We ran DD-PBE0 on HSE06 geometries on the Cd_Ga-Fe_Ga complex in wurtzite GaN [P6₃mc] (charge -1, spin 5/2, about Cs symmetry, nucleus: Ga with 4 N at 1.90 to 1.96 Å, 3.2 Å from the atom with the most spin, mean of 2 alike) and found that its quadrupole coupling eQVzz/h of ⁶⁹Ga is -10.5 MHz and its net spin on the atom (in its Voronoi cell) is 0.015 electrons.